Task: estimate the HSE06 result for intermetallic RhSn4 (space group Ccce, no. 68).
Answer: calculated bandgap energy 0.00 eV